Compound  Space group  Theory  Remark  Result
La2Fe2Si2N  No. 12  DFT-r2SCAN  metallic, and in good metals electrons carry most of the heat  bulk over shear modulus 1.73; longitudinal sound speed 5.04 km/s; transverse sound speed 2.88 km/s; mean sound speed 3.20 km/s; Debye temperature 363 K; minimum lattice thermal conductivity 0.87 W/(m K)
nickel manganese tin selenide (NiMnSnSe3)  No. 11  r2SCAN+rVV10  -  mean Bader basin volume (Ni) 13.3 Å³; mean Bader basin volume (Mn) 12.1 Å³; mean Bader basin volume (Sn) 21.2 Å³; mean Bader basin volume (Se) 28.1 Å³